At the r2SCAN on HSE06 geometries level, Cl incorporated on the C sublattice neighboring vanadium incorporated on the Si sublattice in 4H-SiC (4H polytype, charge +2, spin 1, on the quasi-cubic site of C and the quasi-cubic site of Si, about C3v symmetry, nucleus: V with 4 C at 1.98 to 2.41 Å and 1 Cl at 2.35 Å, part of the defect and with the most spin) (remark: not checked against measurements) shows a quadrupole coupling constant e²qQ/h for ⁵¹V of -4.85 MHz.